Within optB88-vdW//r2SCAN+rVV10, MoO2Cl2 adsorbed on a full inhibitor layer of 3-hexyne (bound by hexyne + H* → C6H11*; 2.5 per nm²) on amorphous HfO2 with 6.7 OH per nm² (1.19 nm² cell) (remark: not checked against measurements; one patch of a glass that a learned potential made) is found to have a ΔE_ads for the molecularly adsorbed state (negative = stable) of -0.51 eV. Within r2SCAN+rVV10, the reaction Mo(CO)6 → Mo(CO)5* + CO* at a full inhibitor layer of butanoic acid (bound by nPrCOOH → C4H7O* + O* + ½ H2; 3.9 per nm²) on pristine Mo(110) (slab cell with a surface area of 1.54 nm²) (remark: not checked against measurements; an unconfirmed saddle; the inhibitors move aside, over an unknown barrier) is found to have a ΔE‡ relative to the separated reactants of 1.46 eV, an activation energy Ea referenced to the adsorbed state of 1.95 eV and an inhibitor-induced shift in transition-state energy (inhibited minus uninhibited surface, each at its best site) of 6.77 eV.